Simulation summary

YZr2Rh2 in I4/mmm, no. 139 by r²SCAN -> nearest neighbours (Rh–Rh) 2.54 Å, nearest neighbours (Zr–Rh) 2.66 Å, nearest neighbours (Y–Rh) 3.44 Å
CaLa2Cu2Zn2Si4 in Immm, no. 71 by r²SCAN -> nearest neighbours (Cu–Si) 2.35 Å, nearest neighbours (Zn–Si) 2.54 Å, nearest neighbours (Ca–Cu) 3.11 Å, nearest neighbours (La–Si) 3.17 Å
KIn2Sn2Br7 in Imm2, no. 44 by r2SCAN+rVV10 -> nearest neighbours (Sn–Br) 2.70 Å, nearest neighbours (In–Br) 2.97 Å, nearest neighbours (K–Br) 3.45 Å
Li6MnBr8 in Fm-3m, no. 225 by r2SCAN+U -> nearest neighbours (Mn–Br) 2.69 Å, nearest neighbours (Li–Br) 2.75 Å
Fr2P3 in Fmmm, no. 69 by r2SCAN+rVV10 -> nearest neighbours (P–P) 2.15 Å, nearest neighbours (Fr–P) 3.65 Å
C11H23N3OS2 in P-1, no. 2 by r2SCAN+rVV10 -> nearest neighbours (H–O) 0.98 Å, nearest neighbours (H–N) 1.05 Å, nearest neighbours (C–H) 1.09 Å, nearest neighbours (C–N) 1.35 Å, nearest neighbours (C–S) 1.70 Å
Ni4Ga3Al in R3, no. 146 by r²SCAN -> nearest neighbours (Ni–Al) 2.39 Å, nearest neighbours (Ni–Ga) 2.39 Å
Ti4Nb4Rh in I4/mmm, no. 139 by r²SCAN -> nearest neighbours (Ti–Rh) 2.71 Å, nearest neighbours (Nb–Nb) 2.79 Å
Sr2IrIn8 in P4/mmm, no. 123 by r²SCAN -> nearest neighbours (Ir–In) 2.79 Å, nearest neighbours (In–In) 2.93 Å, nearest neighbours (Sr–In) 3.33 Å
TaNbIr2 in P4/mmm, no. 123 by r²SCAN -> nearest neighbours (Nb–Ir) 2.80 Å, nearest neighbours (Ta–Ir) 2.80 Å
Pu(IO3)4 in P4_2/n, no. 86 by r2SCAN+rVV10 -> nearest neighbours (I–O) 1.80 Å, nearest neighbours (Pu–O) 2.32 Å
FeNi2 in C2/m by r²SCAN -> nearest neighbours (Ni–Ni) 2.41 Å, nearest neighbours (Fe–Ni) 2.46 Å
Fr2AmBr4 in I4/mmm, no. 139 by r2SCAN+rVV10 -> nearest neighbours (Am–Br) 2.92 Å, nearest neighbours (Fr–Br) 3.60 Å
Cs3Ce2ZrS6 in C2/m, no. 12 by r2SCAN+rVV10 -> nearest neighbours (Zr–S) 2.64 Å, nearest neighbours (Ce–S) 2.87 Å, nearest neighbours (Cs–S) 3.41 Å
Cd2NpI8 in C2/m by r2SCAN+rVV10 -> nearest neighbours (Cd–I) 2.68 Å, nearest neighbours (Np–I) 3.01 Å
Rb2NaMgBr5 in Cmc2_1, no. 36 by r2SCAN+rVV10 -> nearest neighbours (Mg–Br) 2.65 Å, nearest neighbours (Na–Br) 2.70 Å, nearest neighbours (Rb–Br) 3.28 Å
Mn2ZnGa in I4/mmm, no. 139 by r²SCAN -> nearest neighbours (Mn–Ga) 2.68 Å, nearest neighbours (Mn–Zn) 2.68 Å
Ba2PaIrO6 in Fm-3m, no. 225 by r²SCAN -> nearest neighbours (Ir–O) 2.05 Å, nearest neighbours (Pa–O) 2.16 Å, nearest neighbours (Ba–O) 2.98 Å
BaMoAsO6 in P312, no. 149 by r2SCAN+U -> nearest neighbours (As–O) 1.84 Å, nearest neighbours (Mo–O) 1.97 Å, nearest neighbours (Ba–O) 2.72 Å
Zr2Ru3Sb2 in R3m, no. 160 by r²SCAN -> nearest neighbours (Ru–Sb) 2.71 Å, nearest neighbours (Zr–Ru) 2.71 Å
SrCrF4 in C2/c by r2SCAN+U -> nearest neighbours (Cr–F) 1.98 Å, nearest neighbours (Sr–F) 2.47 Å
full-Heusler Co2VGa by r²SCAN -> nearest neighbours (Co–Ga) 2.48 Å, nearest neighbours (Co–V) 2.48 Å
Ba2SnTaO6 in I4/m, no. 87 by r²SCAN -> nearest neighbours (Ta–O) 1.99 Å, nearest neighbours (Sn–O) 2.23 Å, nearest neighbours (Ba–O) 2.82 Å
Ta2WRh9 in P4/mmm by r²SCAN -> nearest neighbours (Rh–Rh) 2.69 Å, nearest neighbours (W–Rh) 2.69 Å, nearest neighbours (Ta–Rh) 2.72 Å
AuIr(SO4)2 in C2/m, no. 12 by r²SCAN -> nearest neighbours (S–O) 1.46 Å, nearest neighbours (Ir–O) 2.04 Å, nearest neighbours (Au–O) 2.05 Å
Sc2Mg2Pd3 in R-3m, no. 166 by r²SCAN -> nearest neighbours (Mg–Pd) 2.70 Å, nearest neighbours (Sc–Pd) 2.71 Å
C2H16N2Na4O16P4Zn in P-1, no. 2 by r2SCAN+rVV10 -> nearest neighbours (O–H) 0.98 Å, nearest neighbours (N–H) 1.03 Å, nearest neighbours (C–H) 1.09 Å, nearest neighbours (P–O) 1.52 Å, nearest neighbours (Zn–O) 2.09 Å, nearest neighbours (Na–O) 2.23 Å
MnSbTe2I in C2/m, no. 12 by r2SCAN+rVV10 -> nearest neighbours (Mn–Te) 2.81 Å, nearest neighbours (Sb–Te) 2.83 Å, nearest neighbours (Mn–I) 2.89 Å
Rb3Mn2Cl4F3 in Imm2, no. 44 by r2SCAN+U -> nearest neighbours (Mn–F) 2.12 Å, nearest neighbours (Mn–Cl) 2.54 Å, nearest neighbours (Rb–F) 2.93 Å, nearest neighbours (Rb–Cl) 3.15 Å
BiSnF5 in Cm, no. 8 by r²SCAN -> nearest neighbours (Sn–F) 2.17 Å, nearest neighbours (Bi–F) 2.21 Å
Zr2Rh3Cd in P-3m1, no. 164 by r²SCAN -> nearest neighbours (Zr–Rh) 2.72 Å, nearest neighbours (Rh–Cd) 2.81 Å
C16H28CoN2O8 in P-1, no. 2 by r2SCAN+rVV10 -> nearest neighbours (H–C) 1.09 Å, nearest neighbours (C–O) 1.24 Å, nearest neighbours (N–C) 1.48 Å, nearest neighbours (Co–O) 2.00 Å